α-Si3N4, Ce dopant on a Si site, 6c Wyckoff site, 4 N neighbors, mean distance 1.74 Å by DD-RSH-CAM → d_min(Ce–N), q = +2 2.04 Å, off-center displacement of Ce (charge state +2) 0.46 Å, d_min(Ce–N), q = 0 2.07 Å, off-center displacement of Ce (charge state 0) 0.20 Å, d_min(Ce–N), q = -1 2.29 Å, off-center displacement of Ce (charge state -1) 2.15 Å